| formula | system | method | remark | step in electrostatic potential with 3×10¹³ excess electrons per cm² [mV] |
|---|---|---|---|---|
| 3-layer WSe2 with AbA CaC AbA stacking | notation starts at the bottom, capitals mark anions, charge added by symmetric dual gating, carriers thermalized at 300 K, structure kept fixed, step is the potential change from the lower vacuum to the upper, each extrapolated to the plane centered between the outermost atoms | r²SCAN+rVV10 | this method missed its lab check | 0.0 |